Calculated properties

Formula; Symmetry; System; experiment; Functional; Remark; Result
cubic SrTiO3; -; Zr_{Sr}, doped with 12.5% zirconium; undoped SrTiO3 (cubic perovskite, Pm-3m): band gap = 3.18 eV; HSE06; doubtful: the cells may differ in a second way, such as a distortion that only some of them made, so their differences needn't come from the stated change; "theoretical largest spacing between adjacent energy levels near the Fermi level 3.233 eV; theoretical occupied-unoccupied gap 0.000 eV; cell spin magnetic moment 2 μB; largest on-site spin moment 0.413 μB"
ordered Hf0.8Zr0.2S2; P-3m1, no. 164; Ta_{Hf} (site 2 of 2), on 1 of 12 sublattice sites; -; LDA; doubtful: the moment doesn't fit the electron count, so bands are partly filled on this k-mesh; "theoretical largest spacing between adjacent energy levels near the Fermi level 0.498 eV; theoretical occupied-unoccupied gap 0.000 eV"
ScMnF5; C2/c, no. 15; Sb_{Mn}, on 1 of 4 sublattice sites; -; HSE06; -; "theoretical largest spacing between adjacent energy levels near the Fermi level 2.063 eV; theoretical occupied-unoccupied gap 2.063 eV; cell spin magnetic moment 16 μB; largest on-site spin moment 4.402 μB"
BiAlO3; P4mm, no. 99; Sb_{Bi}, on 1 of 8 sublattice sites; -; r2SCAN; -; "theoretical largest spacing between adjacent energy levels near the Fermi level 2.102 eV; theoretical occupied-unoccupied gap 2.102 eV"
VMoNbS6; -; neutral v_{S} (next to 1 Nb and 2 V) in a sheet, periodic cell with 27 atoms; -; HSE06; doubtful: the k-points may have missed a band edge, or a crossing of bands; "theoretical largest spacing between adjacent energy levels near the Fermi level 0.489 eV; theoretical occupied-unoccupied gap 0.489 eV"
Ga2Al10SiAs5Sb6; P3m1, no. 156; middle impurity pair; -; HSE06; -; "theoretical largest spacing between adjacent energy levels near the Fermi level 1.012 eV; theoretical occupied-unoccupied gap 0.000 eV"
CaAl2O4; P21/m, no. 11; -; -; HSE06; -; "theoretical largest spacing between adjacent energy levels near the Fermi level 6.909 eV; theoretical occupied-unoccupied gap 6.909 eV"
Cd2Zn4SeTe5; P3m1, no. 156; -; -; PBEsol; -; "theoretical largest spacing between adjacent energy levels near the Fermi level 0.294 eV; theoretical occupied-unoccupied gap 0.294 eV"
α-cristobalite BeF2; P41212, no. 92; neutral F_{i}, periodic cell with 48 atoms; -; HSE06; -; "theoretical largest spacing between adjacent energy levels near the Fermi level 8.355 eV; theoretical occupied-unoccupied gap 0.512 eV; cell spin magnetic moment 1 μB; largest on-site spin moment 0.412 μB"
In8SeS7; Pm; -; -; r²SCAN+D3(BJ)-ATM; -; "theoretical largest spacing between adjacent energy levels near the Fermi level 1.431 eV; theoretical occupied-unoccupied gap 1.431 eV"
TaVO5; P4/nmm, no. 129; Ti_{V}, on 1 of 4 sublattice sites; -; PBEsol; -; "theoretical largest spacing between adjacent energy levels near the Fermi level 1.960 eV; theoretical occupied-unoccupied gap 0.000 eV"
ZrGe5N8; I-4, no. 82; neutral V_{Ge} (site 2 of 2), periodic cell with 28 atoms; -; TM; doubtful: the cell, or its vacuum, may be too small for this result; "theoretical largest spacing between adjacent energy levels near the Fermi level 1.155 eV; theoretical occupied-unoccupied gap 0.713 eV"